DFT results

Crystal  Functional  Remark  Result
Si0.6875Ge0.3125/Si0.0625Ge0.9375 on Si(001)  HSE06 + spin-orbit coupling  -  E<sub>c</sub>(Si<sub>0.0625</sub>Ge<sub>0.9375</sub>) - E<sub>c</sub>(Si<sub>0.6875</sub>Ge<sub>0.3125</sub>) 0.258 eV; E<sub>v</sub>(Si<sub>0.6875</sub>Ge<sub>0.3125</sub>) - E<sub>v</sub>(Si<sub>0.0625</sub>Ge<sub>0.9375</sub>) -0.655 eV; calculated bandgap of Si<sub>0.6875</sub>Ge<sub>0.3125</sub> 0.896 eV; calculated bandgap of Si<sub>0.0625</sub>Ge<sub>0.9375</sub> 0.498 eV
Co<sub>2</sub>AlSi<sub>2</sub>(01-11) (P-3m1) grown on CaPtF<sub>6</sub>(01-12) (R-3)  r2SCAN+rVV10  -  shortest distance across the interface 1.66 Å; interface dipole Δ -1.53 eV
I4/mmm TiAl3(112) on P21/c TaON(100)  r2SCAN+rVV10  this method failed a lab check: work of separation  work of interfacial separation 2.08 J/m2
Mg<sub>2</sub>Si(111) (Fm-3m) covered by AlInP<sub>2</sub>(100) (P-4m2) [zincblende (110)]  r2SCAN+rVV10 with HSE06 band edges  -  E<sub>v</sub>(AlInP<sub>2</sub>) - E<sub>v</sub>(Mg<sub>2</sub>Si) -0.683 eV; E<sub>c</sub>(AlInP<sub>2</sub>) - E<sub>c</sub>(Mg<sub>2</sub>Si) 0.966 eV
Fm-3m Fe3Al(111) on Fm-3m SrF2(111)  r2SCAN+rVV10 with HSE06 band edges  this method failed a lab check: a barrier's change between two metals on one substrate  n-type barrier height 2.23 eV; p-type barrier height 6.84 eV
Al(111) (Fm-3m) grown on Bi<sub>2</sub>O<sub>3</sub>(10-1) (P2<sub>1</sub>/c), lattice match 3  r2SCAN+rVV10  -  shortest distance across the interface 1.79 Å; interface dipole Δ 0.909 eV
AgYTe<sub>2</sub>(001) (P-42<sub>1</sub>m) grown on SiO<sub>2</sub>(10-11) (P3<sub>2</sub>21), lattice match 2  r2SCAN+rVV10  -  shortest distance across the interface 2.05 Å
NdSF(001) (P4/nmm) grown on Ta<sub>3</sub>N<sub>5</sub>(001) (Cmcm)  r2SCAN+rVV10  -  work of interfacial separation 0.785 J/m2; shortest distance across the interface 2.48 Å; interface dipole Δ 0.384 eV
FeCo(110) (Pm-3m) contact on OsSb<sub>2</sub>(010) (Pnnm)  r2SCAN+rVV10 with HSE06 band edges  this method failed a lab check: a barrier's change between two metals on one substrate  n-type barrier height 0.0175 eV; p-type barrier height 0.867 eV
amorphous AlPrO<sub>3</sub>/GaN  dielectric-dependent PBE0  a learned potential made the glass; 4f levels left out  calculated electronic band gap of the insulating layer 5.97 eV
Pd<sub>4</sub>S(001) (P-42<sub>1</sub>c) grown on Cu(110) (Fm-3m), lattice match 4  r2SCAN+rVV10  -  work of interfacial separation 3.71 J/m2; shortest distance across the interface 2.42 Å; junction contact potential 0.269 eV
Al<sub>x</sub>Ga<sub>1−x</sub>N (x = 0.5625)/Al<sub>x</sub>Ga<sub>1−x</sub>N (x = 0.75) heterojunction grown on Al<sub>0.5625</sub>Ga<sub>0.4375</sub>N(0001)  HSE06 + spin-orbit coupling  -  E<sub>c</sub>(Al<sub>0.75</sub>Ga<sub>0.25</sub>N) - E<sub>c</sub>(Al<sub>0.5625</sub>Ga<sub>0.4375</sub>N) 0.275 eV; calculated bandgap of Al<sub>0.5625</sub>Ga<sub>0.4375</sub>N 4.47 eV; calculated bandgap of Al<sub>0.75</sub>Ga<sub>0.25</sub>N 4.83 eV